Within r²SCAN+rVV10, Ti2VTeSe4 (P1) is found to have an energy of formation of -1.2 eV/atom.

Y2ZrGeTe6 (P2) was studied in r²SCAN+rVV10, where its energy of formation equals -1.1 eV/atom.

tetragonal Ti10RhSb5 (I422, No. 97) was studied in r2SCAN meta-GGA, where its energy of formation equals -0.6 eV/atom.

Within r2SCAN meta-GGA, Zr3TiO6 (R3) is found to have an energy of formation of -3.2 eV/atom.

Within r²SCAN+rVV10, monoclinic Mg2HfAs (P2/m, No. 10) is found to have an energy of formation of -0.5 eV/atom.

Within r²SCAN+rVV10, cubic ordered Cs4Te0.5S0.5 (Fm-3m, No. 225) is found to have an energy of formation of -0.6 eV/atom.

Within r²SCAN+rVV10, monoclinic Cu4HgSi2Te7 (C2, No. 5) is found to have an energy of formation of -0.1 eV/atom.

cubic NaHg4SbSe3 (P-43m, No. 215) was studied in r²SCAN+rVV10, where its energy of formation equals -0.2 eV/atom.

Within r²SCAN+U, rhombohedral AlVO3 (R3c, No. 161) is found to have an energy of formation of -2.9 eV/atom.

Within r2SCAN meta-GGA, tetragonal Ba2CuZrN3 (P4/nmm, No. 129) is found to have an energy of formation of -1.0 eV/atom.

Within r²SCAN+rVV10, rhombohedral CrTi3Se6S2 (R-3m, No. 166) is found to have an energy of formation of -1.2 eV/atom.

hexagonal Ag2RhHfO5 (P63mc, No. 186) was studied in r2SCAN meta-GGA, where its energy of formation equals -1.4 eV/atom.

tetragonal Fe2In2Th4AsPO10 (P4mm, No. 99) was studied in r2SCAN meta-GGA, where its energy of formation equals -2.8 eV/atom.

Within r2SCAN meta-GGA, orthorhombic Pt2TiGe (Pmm2, No. 25) is found to have an energy of formation of -0.8 eV/atom.

Within r2SCAN meta-GGA, AlSi6 (Pmm2) is found to have an energy of formation of 0.0 eV/atom.

Within r2SCAN meta-GGA, monoclinic Ba2RuO6 (Cm, No. 8) is found to have an energy of formation of -1.9 eV/atom.

hexagonal SrTi2H6 (P63/mmc, No. 194) was studied in r2SCAN meta-GGA, where its energy of formation equals -0.5 eV/atom.

Within r²SCAN+rVV10, triclinic Ag2CuSbO4 (P1, No. 1) is found to have an energy of formation of -0.9 eV/atom.

monoclinic Ni3Fe5AlCr3O15N (Cm, No. 8) was studied in r2SCAN meta-GGA, where its energy of formation equals -1.8 eV/atom.

Within r2SCAN meta-GGA, tetragonal CsMn2P2 (I4/mmm, No. 139) is found to have an energy of formation of -0.7 eV/atom.

Within r2SCAN meta-GGA, Li4Ba4MgB30 (P4/m) is found to have an energy of formation of -0.4 eV/atom.

monoclinic ZrRuF8 (P2/m, No. 10) was studied in r²SCAN+rVV10, where its energy of formation equals -3.0 eV/atom.

tetragonal CuBeTiPN4 (I-4, No. 82) was studied in r2SCAN meta-GGA, where its energy of formation equals -0.9 eV/atom.

Within r2SCAN meta-GGA, hexagonal IrCuSi2 (P-6m2, No. 187) is found to have an energy of formation of -0.3 eV/atom.